| Formula | System | Method | Remark | Result |
|---|---|---|---|---|
| amorphous indium-gallium oxide (1:2 In:Ga) | O atom (bonded to 1 In and 2 Ga at 1.88 to 2.11 Å), pristine structure from quench run 7 | HSE06 on r2SCAN geometries | such values missed their lab check; a learned potential made the glass | ¹⁷O C_Q 5.28 MHz |
| amorphous mixed oxide of indium, gallium and zinc in the atomic proportions 3:2:1 | O atom (bonded to 2 Ga and 1 Zn; 3.80 Å from the defect) at interstitial H (charge -1; as H on metal; nearest metals In at 1.8 Å, In at 1.9 Å, In at 2.7 Å, In at 3.0 Å and Zn at 3.2 Å) | LAK on r2SCAN geometries | such values missed their lab check; a learned potential made the glass; usually not the lowest form at this charge | ¹⁷O C_Q 5.16 MHz |
| amorphous Ga-Zn oxide (Ga:Zn = 5:1) | O atom (bonded to 3 Ga at 1.83 to 1.94 Å), defect-free, quenched sample 4 | r2SCAN | such values missed their lab check; a learned potential made the glass; the sign means little, as η is near 1 | ¹⁷O C_Q -4.80 MHz; electric field gradient asymmetry parameter 0.97 |
| amorphous mixed oxide of indium, gallium and zinc in the atomic proportions 1:4:1 | O atom (bonded to 1 In, 1 Ga and 1 Zn; 3.70 Å from the defect) at an O vacancy with one H 2.6 Å away (charge -1; as H on metal; the missing O was bonded to 1 In and 2 Ga; the metals nearest to the vacant site are Ga at 1.4 Å, In at 1.9 Å, Ga at 2.1 Å, Zn at 3.1 Å and Ga at 3.4 Å) | HSE06 on r2SCAN geometries | such values missed their lab check; a learned potential made the glass; metals trap two of the electrons, and in HSE06 such forms are almost never as stable as charge +1 | ¹⁷O C_Q 5.71 MHz |
| amorphous mixed oxide of indium, gallium and zinc in the atomic proportions 1:3:6 | O atom (bonded to 2 In and 2 Zn at 1.99 to 2.16 Å), pristine structure from quench run 8 | HSE06 on r2SCAN geometries | such values missed their lab check; a learned potential made the glass | ¹⁷O C_Q -1.79 MHz |
| amorphous mixed oxide of indium, gallium and zinc in the atomic proportions 1:1:2 | O atom (bonded to 1 In, 2 Ga and 1 Zn; 3.22 Å from the defect) at interstitial H (charge +1; as a hydroxyl; nearest metals Zn at 2.4 Å, In at 2.6 Å, In at 2.7 Å, Zn at 2.9 Å and Zn at 3.0 Å) | LAK on r2SCAN geometries | such values missed their lab check; a learned potential made the glass | ¹⁷O C_Q 2.69 MHz |
| amorphous mixed oxide of indium, gallium and zinc in the atomic proportions 2:3:1 | O atom (bonded to 3 Ga; 3.62 Å from the defect) at an O vacancy holding one H (charge +1; as H on metal; the missing O was bonded to 1 In, 2 Ga and 1 Zn; nearest metals Ga at 2.0 Å, Zn at 2.1 Å, In at 2.3 Å, Ga at 2.4 Å and Ga at 3.4 Å) | LAK on r2SCAN geometries | such values missed their lab check; a learned potential made the glass; includes a lasting rearrangement of the glass | ¹⁷O C_Q 4.71 MHz |
| amorphous indium-gallium oxide (1:5 In:Ga) | O atom (bonded to 3 Ga; 3.67 Å from the defect) at an O vacancy (charge 0; the missing O was bonded to 2 In and 2 Ga; nearest metals Ga at 1.0 Å, Ga at 2.2 Å, In at 2.2 Å, In at 2.8 Å and Ga at 3.2 Å) | HSE06 on r2SCAN geometries | such values missed their lab check; a learned potential made the glass | ¹⁷O C_Q 4.58 MHz |
| In2O3 in the amorphous state | O atom (bonded to 3 In at 2.14 to 2.17 Å), pristine structure from quench run 5 | r2SCAN | such values missed their lab check; a learned potential made the glass; the sign means little, as η is near 1 | ¹⁷O C_Q 4.78 MHz; electric field gradient asymmetry parameter 0.96 |
| amorphous InGaZnO4 quenched at 3 K/ps | O atom (bonded to 2 In and 1 Ga; 3.84 Å from the defect) at an O vacancy (charge +2; the missing O was bonded to 1 Ga and 2 Zn; nearest metals Zn at 2.1 Å, Ga at 2.1 Å, Zn at 2.9 Å, In at 2.9 Å and Ga at 3.1 Å) | r2SCAN | such values missed their lab check; a learned potential made the glass; includes a lasting rearrangement of the glass | ¹⁷O C_Q 4.65 MHz; electric field gradient asymmetry parameter 0.12 |
| amorphous Ga-Zn oxide (Ga:Zn = 2:1) | O atom (bonded to 3 Ga; 2.68 Å from the defect) at an O vacancy with one H 2.6 Å away (charge -1; as H on metal; the missing O was bonded to 3 Ga; the metals nearest to the vacant site are Ga at 1.4 Å, Ga at 1.6 Å, Ga at 2.2 Å, Ga at 3.4 Å and Zn at 3.4 Å) | r2SCAN | such values missed their lab check; a learned potential made the glass; metals trap two of the electrons | ¹⁷O C_Q 5.87 MHz; electric field gradient asymmetry parameter 0.10 |
| amorphous indium-gallium oxide (3:1 In:Ga) | O atom (bonded to 3 In and 1 Ga at 1.85 to 2.60 Å), pristine structure from quench run 5 | r2SCAN | such values missed their lab check; a learned potential made the glass | ¹⁷O C_Q 3.85 MHz; electric field gradient asymmetry parameter 0.12 |
| amorphous gallium-zinc oxide (1:1 Ga:Zn) | O atom (bonded to 2 Ga and 1 Zn at 1.81 to 1.93 Å), pristine structure from quench run 8 | r2SCAN | such values missed their lab check; a learned potential made the glass | ¹⁷O C_Q 5.86 MHz; electric field gradient asymmetry parameter 0.23 |
| amorphous indium-zinc oxide (1:1 In:Zn) | O atom (bonded to 1 In and 3 Zn; 3.77 Å from the defect) at an O vacancy with one H 2.3 Å away (charge -1; as H on metal; the missing O was bonded to 1 In and 3 Zn; the metals nearest to the vacant site are In at 1.9 Å, Zn at 2.0 Å, Zn at 2.2 Å, Zn at 2.2 Å and In at 3.0 Å) | r2SCAN | such values missed their lab check; a learned potential made the glass; it may ionize in a larger cell; metals trap two of the electrons, and in HSE06 such forms are almost never as stable as charge +1 | ¹⁷O C_Q 2.05 MHz; electric field gradient asymmetry parameter 0.45 |
| amorphous indium-zinc oxide (1:2 In:Zn) | O atom (bonded to 3 In and 1 Zn; 2.70 Å from the defect) at interstitial H (charge -1; as H on metal; nearest metals Zn at 1.8 Å, In at 2.0 Å, In at 2.1 Å, Zn at 2.9 Å and Zn at 2.9 Å) | LAK on r2SCAN geometries | such values missed their lab check; a learned potential made the glass; usually not the lowest form at this charge; includes a lasting rearrangement of the glass | ¹⁷O C_Q 2.71 MHz |
| amorphous mixed oxide of indium, gallium and zinc in the atomic proportions 2:1:3 | O atom (bonded to 2 Ga and 1 Zn; 3.07 Å from the defect) at an O vacancy holding one H (charge +1; as H on metal; the missing O was bonded to 2 In and 2 Zn; nearest metals Zn at 2.0 Å, In at 2.3 Å, In at 2.3 Å, Zn at 3.0 Å and Zn at 3.1 Å) | LAK on r2SCAN geometries | such values missed their lab check; a learned potential made the glass | ¹⁷O C_Q 4.84 MHz |